compound	system	method	remark	result
wurtzite GaN with Ca on 16.7% of the cation sites and Zr on 16.7% of the cation sites	(0001) film at -2% biaxial strain, one quasi-random Ga32Ca8Zr8N48 cell, single domain	r²SCAN+rVV10	not checked against measurements	piezoelectric stress constant e33 0.93 C/m2; piezoelectric stress constant e31 -0.74 C/m2; piezoelectric stress constant e15 -0.47 C/m2; clamped-film piezoelectric coefficient e31,f -1.17 C/m2
single Hf atom on suspended single-layer 1T-TiS2 with one V_S in the top face	relaxed adsorption geometry, approach from above	r²SCAN+rVV10	this method missed its lab check; the atom pulls one of the sheet's from its place	h above the central plane of the sheet 2.28 Å
hydroxylated anatase TiO2(001), with 4.7 terminal OH per nm²	surface Ti atom (bonded to 6 O; 1.5 Å below the adsorbate-free surface's top heavy atom) beside intact adsorbed Hf(NMe2)4, coverage 0.78 per nm²	r²SCAN ΔSCF on r²SCAN+rVV10 geometries	its lab check passed, but had no case like this; the real surface's full reconstruction is left out; at best metastable, as a reacted form is lower; less sure for a transition metal in a compound	initial-state contribution to the Ti 2p3/2 core-level shift relative to the substrate peak -0.20 eV
H-terminated Si(100)-(2×1) (one H per dimer atom)	band of the antisymmetric Hf-O stretch of O bonded to C and Hf (mixed with the O-C stretch of CH3 bonded to O; one mode per cell) at the reacting site after the step Si-H* + Hf(OMe)4 → Si-Hf(OMe)3* + MeOH, supercell cross-section 1.2 nm²	PBEsol	not checked against measurements; the product may have lower forms; rough, from few k-points	sum of the two in-plane components of the infrared intensity per cell 95 km/mol